First-principles data

## WHf3O8 in P2/m
revTPSS results
remark: doubtful: it includes the strain energy of another functional's geometry
formation energy: -2.96 eV atom⁻¹

## Hf₈C₃N₃ in C2/m, C2/m configuration, 33% heteroatomic pairs
r2SCAN meta-GGA results
formation energy: -1.35 eV atom⁻¹